Calculated properties

Task: estimate the HSE06 result for xenotime-type ScPO₄.
Answer: E_f -3.06 eV per atom